DFT results

Zr$_{2}$TaRu$_{5}$B$_{2}$ in P4/mbm by r2SCAN meta-GGA → average Bader charge of Zr 1.72 e, average Bader charge of Ta 1.25 e, average Bader charge of Ru -0.79 e, average Bader charge of B -0.36 e
CaPd$_{4}$Ga$_{8}$ in I4/mmm by r2SCAN meta-GGA → average Bader charge of Ca 1.39 e, average Bader charge of Pd -0.71 e, average Bader charge of Ga 0.18 e
Y5IrPd2 in Pbam by r2SCAN meta-GGA → average Bader charge of Y 1.50 e, average Bader charge of Ir -2.94 e, average Bader charge of Pd -2.28 e
SrLa$_{3}$Rh$_{8}$ in R3m by r2SCAN meta-GGA → average Bader charge of Sr 1.25 e, average Bader charge of La 1.39 e, average Bader charge of Rh -0.68 e
Fe2VSe4 in C2/m by r2SCAN meta-GGA → average Bader charge of Fe 0.90 e, average Bader charge of V 1.31 e, average Bader charge of Se -0.78 e
Ca6Ag3Si5 in Cm by r2SCAN meta-GGA → average Bader charge of Ca 1.37 e, average Bader charge of Ag -0.72 e, average Bader charge of Si -1.21 e
TlFeScCl$_{6}$ in C2 by r2SCAN+U+rVV10 → average Bader charge of Tl 0.80 e, average Bader charge of Fe 1.38 e, average Bader charge of Sc 2.02 e, average Bader charge of Cl -0.70 e
Y$_{2}$CoPt in Amm2 by r2SCAN meta-GGA → average Bader charge of Y 1.62 e, average Bader charge of Co -1.16 e, average Bader charge of Pt -2.07 e
Ni3Pd2Cu in C2/m by r2SCAN meta-GGA → average Bader charge of Ni 0.11 e, average Bader charge of Pd -0.26 e, average Bader charge of Cu 0.19 e
Cr2N in I41/amd by r2SCAN meta-GGA → average Bader charge of Cr 0.85 e, average Bader charge of N -1.69 e
VRhIr$_{2}$ in Ama2 by r2SCAN meta-GGA → average Bader charge of V 1.36 e, average Bader charge of Rh -0.28 e, average Bader charge of Ir -0.54 e
NiRh4CuGa2 in P4/mmm by r2SCAN meta-GGA → average Bader charge of Ni 0.32 e, average Bader charge of Rh -0.45 e, average Bader charge of Cu 0.23 e, average Bader charge of Ga 0.63 e
V$_{5}$Mo$_{5}$Cr$_{2}$ in C2/m by r2SCAN meta-GGA → average Bader charge of V 0.57 e, average Bader charge of Mo -0.53 e, average Bader charge of Cr -0.08 e
Ru$_{2}$MoSi in P4/mmm by r2SCAN meta-GGA → average Bader charge of Ru -0.75 e, average Bader charge of Mo 0.65 e, average Bader charge of Si 0.85 e
MgZr$_{2}$Ti in P4/mmm by r2SCAN meta-GGA → average Bader charge of Mg 1.02 e, average Bader charge of Zr -0.68 e, average Bader charge of Ti 0.34 e
K$_{2}$NiI$_{4}$ in P$\bar{1}$ by r2SCAN+U+rVV10 → average Bader charge of K 0.84 e, average Bader charge of Ni 0.75 e, average Bader charge of I -0.61 e
Sr$_{2}$Pt$_{6}$BP in R$\bar{3}$m by r2SCAN meta-GGA → average Bader charge of Sr 1.43 e, average Bader charge of Pt -0.51 e, average Bader charge of B 0.21 e, average Bader charge of P 0.00 e
YPSe$_{3}$S in P$\bar{1}$ by r2SCAN+rVV10 → average Bader charge of Y 1.98 e, average Bader charge of P 0.74 e, average Bader charge of Se -0.60 e, average Bader charge of S -0.92 e
Ba$_{2}$IrAuC in P4/mmm by r2SCAN meta-GGA → average Bader charge of Ba 1.33 e, average Bader charge of Ir -0.54 e, average Bader charge of Au -0.97 e, average Bader charge of C -1.16 e
Pd$_{4}$SnAs in Pnma by r2SCAN meta-GGA → average Bader charge of Pd -0.21 e, average Bader charge of Sn 0.71 e, average Bader charge of As 0.11 e
C$_{13}$H$_{7}$F$_{4}$N in P2$_{1}$ by r2SCAN+rVV10 → average Bader charge of C 0.26 e, average Bader charge of H 0.10 e, average Bader charge of N -1.27 e, average Bader charge of F -0.69 e
Sr$_{3}$TaO$_{6}$ in P2$_{1}$/c by r2SCAN meta-GGA → average Bader charge of Sr 1.61 e, average Bader charge of Ta 3.00 e, average Bader charge of O -1.31 e
Cs$_{3}$Pr$_{2}$HoSe$_{6}$ in C2/m by r2SCAN+rVV10 → average Bader charge of Cs 0.77 e, average Bader charge of Pr 1.90 e, average Bader charge of Ho 1.91 e, average Bader charge of Se -1.34 e
Li$_{2}$PbMgCl$_{6}$ in R3 by r2SCAN meta-GGA → average Bader charge of Li 0.92 e, average Bader charge of Pb 1.35 e, average Bader charge of Mg 1.75 e, average Bader charge of Cl -0.82 e